First-principles data

formula  symmetry  functional  result
ordered Cs$_{0.5}$K$_{0.5}$AgO  No. 71  LDA  largest normal-mode wavenumber at the simulation cell's Brillouin-zone center 533.6 cm⁻¹; E$_{mix}$ (ref. CsAgO and KAgO, both I4/mmm) 24.12 meV atom⁻¹
Zr$_4$S$_5$O$_3$  No. 6  SevenNet-l3i5 (machine-learned potential)  largest normal-mode wavenumber at the simulation cell's Brillouin-zone center 682.5 cm⁻¹